DFT results

| crystal | symmetry | system | observed | functional | remark | result |
|---|---|---|---|---|---|---|
| ScSiTe3 | P-31m | - | - | r2SCAN+D3(BJ)+SOC | - | hole mass (harmonic mean over directions) 0.276 m_e |
| tetragonal Hg$_2$Pb$_3$S$_4$Se | I$\bar{4}$m2, no. 119 | - | - | revTPSS | - | hole mass (harmonic mean over directions) 0.849 m_e |
| rhombohedral Al$_5$In$_2$P$_3$As$_4$ | R3m, no. 160 | P = 4 GPa | - | PBEsol | - | hole mass (harmonic mean over directions) 0.258 m_e |
| C10H8Cl2CuI2N2 | P-1 | +0.5% uniaxial strain along [100] | - | HSE06+D3(BJ) | doubtful | hole mass (harmonic mean over directions) 1.724 m_e |
| triclinic silver tetrachlorogallate (AgGaCl$_4$) | P$\bar{1}$, no. 2 | - | - | rev-vdW-DF2 | doubtful | hole mass (harmonic mean over directions) 5.005 m_e |
| rhombohedral Pb$_5$STe$_4$ | R$\bar{3}$m, no. 166 | under biaxial strain of +2.25% in the (11$\bar{2}$0) plane, other dimensions fixed | - | PBEsol | - | hole mass (harmonic mean over directions) 0.130 m_e; energy relative to the unstrained cell 10.33 meV/atom; mean in-plane stress, positive in tension 2.222 GPa |
| CdSe | R-3m | - | CdSe (P63mc): hole mass = 0.6 m_e, shear modulus = 15.3 GPa, Young's modulus = 42 GPa | r2SCAN+D3(BJ) | - | hole mass (harmonic mean over directions) 0.293 m_e; shear modulus (Hill average) 12.10 GPa; Young's modulus (Hill average) 31.87 GPa; elastic constant C11 73.80 GPa; elastic constant C12 38.21 GPa |
| rhombohedral NaBrF$_6$ | R$\bar{3}$m, no. 166 | - | - | r²SCAN | - | hole mass (harmonic mean over directions) 1.579 m_e |
| monoclinic LiC$_2$S$_2$ | C2/m, no. 12 | - | - | r²SCAN | - | hole mass (harmonic mean over directions) 0.820 m_e |
| trigonal CdLiLaAs$_2$ | P3m1, no. 156 | biaxially strained by -0.75% in the (0001) plane | - | LDA | - | hole mass (harmonic mean over directions) 0.226 m_e |
| trigonal Pb$_2$BaTe$_3$ | P$\bar{3}$m1, no. 164 | biaxially strained by -1% in the (0001) plane | - | PBEsol | - | hole mass (harmonic mean over directions) 0.243 m_e; median energy of the optical transitions 2.802 eV; energy relative to the unstrained cell 1.202 meV/atom; mean in-plane stress, positive in tension -0.508 GPa |
| K3Cl2Br | P-3m1 | - | - | PBEsol | doubtful | hole mass (harmonic mean over directions) 1.943 m_e |
| monoclinic CuAuK$_2$Se$_2$ | C2/m, no. 12 | - | - | PBEsol | - | hole mass (harmonic mean over directions) 0.357 m_e |
| Sr3Ca5Ni2S12 | R32 | -1.6% biaxial strain in the (11-20) plane | - | r²SCAN | - | hole mass (harmonic mean over directions) 0.674 m_e; energy relative to the unstrained cell 3.833 meV/atom; mean in-plane stress, positive in tension -1.671 GPa |
| rhombohedral SnIn$_2$SrO$_6$ | R$\bar{3}$, no. 148 | biaxially strained by +1% in the (0001) plane | - | PBEsol | doubtful | hole mass (harmonic mean over directions) 2.554 m_e |
| tetragonal B$_7$NP$_6$ | I$\bar{4}$m2, no. 119 | biaxially strained by +3% in the (001) plane | - | mBJ | - | hole mass (harmonic mean over directions) 0.376 m_e |
| LaScO2Se | Cmcm | - | - | r²SCAN | doubtful | hole mass (harmonic mean over directions) 0.690 m_e |
| Sr2SiCN4 | C2/m | -2.4% biaxial strain in the (001) plane | - | r²SCAN | - | hole mass (harmonic mean over directions) 1.289 m_e; energy relative to the unstrained cell 4.625 meV/atom; mean in-plane stress, positive in tension -1.398 GPa |
| monoclinic HgCd$_2$Mg$_2$Te$_5$ | Cm, no. 8 | biaxially strained by -2% in the (001) plane | - | PBEsol | - | hole mass (harmonic mean over directions) 0.210 m_e; energy relative to the unstrained cell 4.252 meV/atom; mean in-plane stress, positive in tension -0.974 GPa |
| tetragonal cadmium(II) telluride (CdTe) | P4$_2$/mnm, no. 136 | shear strain of +1.12% between the [001] and [110] directions | unstrained CdTe (zincblende, F-43m): hole mass = 0.66 m_e (77 K) | BLYP | - | hole mass (harmonic mean over directions) 0.202 m_e |
| orthorhombic RbTe | Pbam, no. 55 | +2.4% [100] uniaxial strain | - | r²SCAN | - | hole mass (harmonic mean over directions) 0.661 m_e; energy relative to the unstrained cell 1.162 meV/atom; uniaxial stress, positive in tension 0.378 GPa |
| triclinic C$_{11}$H$_{15}$CuCl$_2$N$_2$O$_2$ | P1, no. 1 | - | - | rVV10 | doubtful: the cell isn't fully relaxed | hole mass (harmonic mean over directions) 3.323 m_e |
| orthorhombic NaYBaTe$_3$ | Cmcm, no. 63 | - | - | TASK | - | hole mass (harmonic mean over directions) 0.448 m_e |
| tetragonal yttrium oxytelluride (Y$_2$O$_2$Te) | I4/mmm, no. 139 | biaxially strained by -1% in the (110) plane | - | rSCAN | - | hole mass (harmonic mean over directions) 0.428 m_e; energy relative to the unstrained cell 2.305 meV/atom; mean in-plane stress, positive in tension -1.861 GPa |
| KNaCdSnS4 | I-4 | +2.25% shear strain between [100] and [001] | - | LAK | - | hole mass (harmonic mean over directions) 0.997 m_e |
| triclinic AgV$_2$O$_6$ | P$\bar{1}$, no. 2 | - | - | r²SCAN | doubtful | hole mass (harmonic mean over directions) 4.023 m_e |
| rhombohedral InLaS$_2$ | R$\bar{3}$m, no. 166 | - | - | PBEsol | - | hole mass (harmonic mean over directions) 0.351 m_e |
| rhombohedral nickel(II) hexachlorostannate(IV) (NiSnCl$_6$) | R$\bar{3}$, no. 148 | - | - | PBEsol | doubtful | hole mass (harmonic mean over directions) 4.090 m_e |
| orthorhombic gallia (Ga$_2$O$_3$) | Pnma, no. 62 | +0.75% [100] uniaxial strain | - | r2SCAN+D3(BJ) | - | hole mass (harmonic mean over directions) 3.107 m_e; energy relative to the unstrained cell 0.434 meV/atom; uniaxial stress, positive in tension 1.892 GPa |
| tetragonal Cu$_2$CsP | I4$_1$/amd, no. 141 | P = 0.5 GPa | - | HSE06 | doubtful | hole mass (harmonic mean over directions) 0.864 m_e |
| baddeleyite-type hafnium dioxide | - | - | - | LMBJ | doubtful | hole mass (harmonic mean over directions) 2.634 m_e |
| monoclinic C$_{22}$H$_{14}$N$_2$ | P2$_1$/c, no. 14 | - | - | HSE06+D3 | doubtful | hole mass (harmonic mean over directions) 2.477 m_e |